the reaction SiHOC(CH3)(CHC(CH3)(O))* → acac* + SiH* on Mo(110), acac: acetylacetonate by harmonic transition-state theory on r²SCAN+rVV10//rev-vdW-DF2 (remark: the same calculation in rev-vdW-DF2 missed its lab check on barriers) => log10 of the rate constant of the forward reaction in s⁻¹ at 200 °C 12.3, log10 of the rate constant of the forward reaction in s⁻¹ at 300 °C 12.4, log10 of the rate constant of the forward reaction in s⁻¹ at 400 °C 12.5, 300 °C reverse rate constant per site at unit coverages, log10(k/s⁻¹) 4.5
reaction Ru(Me-amd)* → Ru(CH3NC(CH3)NCH2)* + H* on Ru(10-11), Me-amd: N,N'-dimethylacetamidinate by harmonic transition-state theory on r²SCAN+rVV10//rev-vdW-DF2 (remark: the same calculation in rev-vdW-DF2 missed its lab check on barriers) => log10 of the rate constant of the forward reaction in s⁻¹ at 200 °C 7.8, log10 of the rate constant of the forward reaction in s⁻¹ at 300 °C 8.8, log10 of the rate constant of the forward reaction in s⁻¹ at 400 °C 9.6, 300 °C reverse rate constant per site at unit coverages, log10(k/s⁻¹) 4.2
the reaction RhO(chd)* → RhO* + chd* on Rh(211), chd: 1,3-cyclohexadiene by harmonic transition-state theory on r²SCAN+rVV10//rev-vdW-DF2 (remark: the same calculation in rev-vdW-DF2 missed its lab check on barriers; the barrier may be too low, as DFT didn't follow the whole path; the slab's lower magnetic state isn't used) => log10 of the rate constant of the forward reaction in s⁻¹ at 200 °C 11.1, log10 of the rate constant of the forward reaction in s⁻¹ at 300 °C 11.4, log10 of the rate constant of the forward reaction in s⁻¹ at 400 °C 11.5, 300 °C reverse rate constant per site at unit coverages, log10(k/s⁻¹) 6.2
CH<sub>3</sub>NC(CH<sub>3</sub>)(O)NCH<sub>3</sub>* → Me-amd* + O* on the Ir(111) surface, Me-amd: N,N'-dimethylacetamidinate by harmonic transition-state theory on rev-vdW-DF2 (remark: this method missed its lab check on barriers) => log10 of the rate constant of the forward reaction in s⁻¹ at 200 °C 8.7, log10 of the rate constant of the forward reaction in s⁻¹ at 300 °C 9.4, log10 of the rate constant of the forward reaction in s⁻¹ at 400 °C 9.9, 300 °C reverse rate constant per site at unit coverages, log10(k/s⁻¹) 1.2